Al2 Bi1 O6 Y1 (space group No. 146) / r2SCAN / calculated direct band gap 3.58 eV
B2 Cs2 Ga2 O7 (space group No. 150) / HSE06 / calculated direct band gap 5.54 eV
Gd1 Li1 Mg1 N2 (space group No. 156) / HSE06 / calculated direct band gap 3.38 eV / calculated SOC-corrected band gap 2.61 eV
Ir2 S1 Sn1 Te2 (space group No. 14) / HSE06 / calculated direct band gap 1.29 eV
BaSrV4N8 (space group P-31m) / HSE06 / calculated direct band gap 2.37 eV / calculated SOC-corrected band gap 2.27 eV
Cu2 Ge1 Hg1 S3 Te1 (space group No. 8) / HSE06 / calculated direct band gap 0.91 eV / mass per unit volume 5.84 g/cm³ / energy relative to competing phases 61 meV per atom
Al1 Ba1 K1 Te3 (space group No. 62) / HSE06 / calculated direct band gap 1.84 eV / calculated SOC-corrected band gap 1.72 eV
SrSnF4 (space group P4/nmm) / HSE06 / calculated direct band gap 4.53 eV / calculated SOC-corrected band gap 4.27 eV
Ca2 Ge1 S4 Sr1 (space group No. 144) / r2SCAN / calculated direct band gap 1.41 eV
Ag1 Al5 S4 Se4 (space group No. 216) / HSE06 / calculated direct band gap 1.08 eV / calculated SOC-corrected band gap 0.98 eV / mass per unit volume 4.05 g/cm³ / energy relative to competing phases 122 meV per atom
As4 S29 (space group No. 1) / HSE06 / calculated direct band gap 3.36 eV
Nb4 O11 Tl2 (space group No. 11) / r2SCAN / calculated direct band gap 2.85 eV / calculated SOC-corrected band gap 2.67 eV